Simulation summary

Q: What does r2SCAN+D3(BJ) give for As4S5 (space group P21/m) (at 1 GPa)?
A: The maximum distance from As to its first-shell neighbors is 2.527 angstrom and the ΔV/V is -5.584 %.

Q: What does HSE give for orthorhombic Ga2Al3As3Sb2 (space group Imm2) (biaxially strained by +1.5% in the (001) plane)?
A: The maximum distance from As to its first-shell neighbors is 2.513 angstrom and the out-of-plane strain ε_⊥ for the (001) orientation is -1.392 %.

Task: estimate the HSE06+D3 result for SiAsS (space group P-1) (-1.2% uniaxial strain along [100]).
Answer: maximum distance from As to its first-shell neighbors 2.467 angstrom and average lateral strain 0.258 %

Q: What does GGA-PBEsol give for triclinic Sn3As2SeS5 (space group P1) (biaxially strained by +0.5% in the (010) plane)?
A: The maximum distance from As to its first-shell neighbors is 2.457 angstrom and the out-of-plane strain ε_⊥ for the (010) orientation is -0.688 %.

Task: estimate the r²SCAN result for monoclinic MoAs2 (space group C2/m) (biaxially strained by +0.8% in the (001) plane).
Answer: maximum distance from As to its first-shell neighbors 2.967 angstrom and out-of-plane strain ε_⊥ for the (001) orientation -0.498 %

Task: estimate the r²SCAN result for orthorhombic Ga2Al3P4As (space group Imm2) (biaxially strained by +2.4% in the (010) plane).
Answer: maximum distance from As to its first-shell neighbors 2.473 angstrom and out-of-plane strain ε_⊥ for the (010) orientation -1.193 %

Q: What does HSE give for orthorhombic In4AlPAs4 (space group Imm2) (uniaxially strained by +2% along [100])?
A: The maximum distance from As to its first-shell neighbors is 2.649 angstrom and the average lateral strain is -0.535 %.

Task: estimate the r²SCAN result for orthorhombic InGa6As5Sb2 (space group Imm2) (biaxially strained by -2% in the (001) plane).
Answer: maximum distance from As to its first-shell neighbors 2.605 angstrom and out-of-plane strain ε_⊥ for the (001) orientation 1.760 %

Task: estimate the r²SCAN result for orthorhombic La2Sc3P4As (space group Imm2) (biaxially strained by +0.8% in the (010) plane).
Answer: maximum distance from As to its first-shell neighbors 3.004 angstrom and out-of-plane strain ε_⊥ for the (010) orientation -0.331 %

Task: estimate the r²SCAN result for IrAsTe (space group Pmn21) (-1% biaxial strain in the (100) plane).
Answer: maximum distance from As to its first-shell neighbors 2.651 angstrom and out-of-plane strain ε_⊥ for the (100) orientation 0.689 %

Task: estimate the r²SCAN result for InGa2N2As (space group Imm2).
Answer: maximum distance from As to its first-shell neighbors 2.556 angstrom

Task: estimate the r²SCAN result for monoclinic In6GaAs3Sb4 (space group Cm) (pressure: 1 GPa).
Answer: maximum distance from As to its first-shell neighbors 2.669 angstrom and ΔV/V -1.927 %

Task: estimate the r²SCAN result for NbAs2 (space group C2/m) (+1% biaxial strain in the (001) plane).
Answer: maximum distance from As to its first-shell neighbors 3.096 angstrom and out-of-plane strain ε_⊥ for the (001) orientation -0.544 %

Task: estimate the HSE result for orthorhombic InGa2AlAs4 (space group Pmm2) (biaxially strained by +0.8% in the (001) plane).
Answer: maximum distance from As to its first-shell neighbors 2.616 angstrom and out-of-plane strain ε_⊥ for the (001) orientation -0.743 %

Task: estimate the r²SCAN result for CsZnAs (space group C2/m) (at 2 GPa).
Answer: maximum distance from As to its first-shell neighbors 2.573 angstrom and ΔV/V -8.312 %

Q: What does HSE give for triclinic In2Ga4NP4As (space group P1) (biaxially strained by -0.5% in the (100) plane)?
A: The maximum distance from As to its first-shell neighbors is 2.635 angstrom and the out-of-plane strain ε_⊥ for the (100) orientation is 0.383 %.

Task: estimate the r²SCAN result for orthorhombic Al3AsSb2 (space group Imm2) (pressure: 6 GPa).
Answer: maximum distance from As to its first-shell neighbors 2.440 angstrom and ΔV/V -7.862 %

Q: What does r²SCAN give for InGa4As2Sb3 (space group Imm2) (+1% biaxial strain in the (001) plane)?
A: The maximum distance from As to its first-shell neighbors is 2.667 angstrom and the out-of-plane strain ε_⊥ for the (001) orientation is -0.901 %.

Q: What does r²SCAN give for orthorhombic InAl2As3 (space group Imm2) (pressure: 4 GPa)?
A: The maximum distance from As to its first-shell neighbors is 2.600 angstrom and the ΔV/V is -4.987 %.

Task: estimate the HSE result for orthorhombic InGa3As4 (space group Pmm2).
Answer: maximum distance from As to its first-shell neighbors 2.622 angstrom

Q: What does HSE give for orthorhombic Ga4PAsSb2 (space group Pmm2) (uniaxially strained by +0.75% along [010])?
A: The maximum distance from As to its first-shell neighbors is 2.526 angstrom and the average lateral strain is -0.162 %.

Q: What does HSE give for orthorhombic B2PAs (space group Pmc21) (biaxially strained by -1.2% in the (001) plane)?
A: The maximum distance from As to its first-shell neighbors is 2.070 angstrom and the out-of-plane strain ε_⊥ for the (001) orientation is 0.150 %.

Q: What does r2SCAN+D3(BJ) give for monoclinic Sn7GeAs8Se8 (space group P2) (pressure: 4 GPa)?
A: The maximum distance from As to its first-shell neighbors is 2.617 angstrom and the ΔV/V is -11.54 %.

Task: estimate the r²SCAN result for In5As3SO2 (space group Pmm2) (-0.8% uniaxial strain along [100]).
Answer: maximum distance from As to its first-shell neighbors 2.660 angstrom and average lateral strain 0.248 %

Task: estimate the r²SCAN result for orthorhombic Al4PAs3 (space group Pmm2) (uniaxially strained by -4.5% along [001]).
Answer: maximum distance from As to its first-shell neighbors 2.454 angstrom and average lateral strain 1.547 %

Q: What does r²SCAN give for orthorhombic Ga2AlP2As (space group Imm2) (biaxially strained by +3% in the (010) plane)?
A: The maximum distance from As to its first-shell neighbors is 2.483 angstrom and the out-of-plane strain ε_⊥ for the (010) orientation is -1.383 %.

Task: estimate the r²SCAN result for orthorhombic In4PAsSb2 (space group Pmm2) (biaxially strained by +1% in the (001) plane).
Answer: maximum distance from As to its first-shell neighbors 2.681 angstrom and out-of-plane strain ε_⊥ for the (001) orientation -1.095 %

Q: What does r2SCAN+D3(BJ) give for orthorhombic GeAsSe (space group Pnna)?
A: The maximum distance from As to its first-shell neighbors is 2.471 angstrom.

Q: What does r2SCAN+D3(BJ) give for monoclinic As2Se3 (space group C2/m) (uniaxially strained by -1% along [010])?
A: The maximum distance from As to its first-shell neighbors is 2.849 angstrom and the average lateral strain is 0.388 %.

Q: What does r²SCAN give for In3AlSb3As (space group Cm) (-0.5% uniaxial strain along [100])?
A: The maximum distance from As to its first-shell neighbors is 2.682 angstrom and the average lateral strain is 0.133 %.

Task: estimate the r²SCAN result for orthorhombic Ga2TaAsO8 (space group Cmmm) (biaxially strained by -2.4% in the (010) plane).
Answer: maximum distance from As to its first-shell neighbors 1.846 angstrom and out-of-plane strain ε_⊥ for the (010) orientation 1.635 %

Task: estimate the r²SCAN result for orthorhombic Al4P2AsSb (space group Pmm2) (pressure: 0.5 GPa).
Answer: maximum distance from As to its first-shell neighbors 2.456 angstrom and ΔV/V -0.644 %